- Ag4Hg3ZnAu4O16 (P-4): r2SCAN+rVV10 with the gap of HSE06, with independent particles imaginary part of the film's refractive index at 633 nm 0.19, index of refraction of the film at 633 nm 3.22
- MgZn₃Be₄Te₈ (P4̄): r2SCAN with the gap of HSE06, with independent particles imaginary part of the film's refractive index at 633 nm 0.00, index of refraction of the film at 633 nm 2.78